r²SCAN predicts that ScInO2 in R-3m has a net spin moment of 0.00 μB per atom.
the study of a defect (r2SCAN, against HSE06's band edges, with one trapped carrier's self-interaction removed) gives interstitial K in ZrTe2O8 in C2/c a ΔH_f of the defect at E_F = E_VBM + E_g/2 in its most favorable growth limit of -0.11 eV and a formation energy of interstitial K at mid-gap, referenced to elemental K of -4.24 eV.
HSE06+D3 gives AlLuTe3 in Cmc21 a formation energy per atom of -1.00 eV per atom.
r²SCAN gives Al15Co16B in C2/m a D_calc of 6.34 g cm⁻³, an E_coh per atom of 4.71 eV per atom and a density of states at the Fermi level of 0.208 per eV per atom.
r²SCAN predicts that the (10-1) surface of Cu2InAlSe3S in P1 has a specific surface energy of 0.46 J/m².
PBEsol gives the (12-32) surface of CoSe in R3m (no spin) a specific surface energy of 0.78 J/m².
r²SCAN predicts that V2Ti6C3N4 in I4/mmm has a net spin moment of 0.00 μB per atom.
r2SCAN with independent particles and HSE06's gap gives VHgAgO4 in Fdd2 (gap: HSE06, wavelength: 355, thickness: 500) a spread in the absorption edge across light polarizations of 0.14 eV, an α at λ = 355 nm of 7.91 per μm, a photovoltaic efficiency limit for an absorber thickness of 500 nm of 4.8 %, an ε_∞ (IPA) of 4.94 and a V-number of 12.5.
HSE06 gives tin monotelluride in Ama2 a calculated bandgap of 0.24 eV. When SnTe (rock-salt, Fm-3m) is measured, the band gap is 0.3 eV (0 K, direct).
r²SCAN gives the (100) surface plane of dimagnesium silicate in Fd-3m a specific surface energy of 1.64 J/m².
r²SCAN gives ZrHf2LuN5 in Cmc21 a formation energy per atom of -1.93 eV per atom.
r²SCAN predicts that the (10-10) surface plane of lanthanum tungsten nitride in R3c has a specific surface energy of 1.49 J/m².